Calculated properties

r2SCAN run on orthorhombic Ga2AlSb3 [C222_1, orthorhombic] finished: a = 6.148 angstrom, unit-cell parameter b = 18.45 angstrom, length of lattice vector c = 6.149 angstrom, D_calc = 5.065 g/cm3, mean nearest-neighbour (NN) spacing = 2.659 angstrom